r2SCAN+rVV10 predicts that Na3Sr2YbSb2As (Amm2) has an electron mass (along a) of 0.11 m_e, an electron mass (along b) of 0.92 m_e and an electron mass (along c) of 1.1 m_e.
r²SCAN gives CdO (I4/mcm) an electron mass (in the ab plane) of 0.18 m_e and an electron mass (along c) of 0.21 m_e. Experiment gives CdO (Fm-3m) an electron mass of 0.3 m_e and an electron mass of 0.2 m_e (300 K).
r2SCAN+rVV10 gives C<sub>8</sub>H<sub>17</sub>Cl<sub>4</sub>N<sub>3</sub>O<sub>4</sub>Sn (Ima2, orthorhombic) an electron mass (along c) of 5.2 m_e, an electron mass (along a) of 8.0 m_e and an electron mass (along b) of 10 m_e.
r2SCAN+U gives SrTiF<sub>5</sub> (C2/c, monoclinic) an electron mass (at 7° from c) of 27 m_e.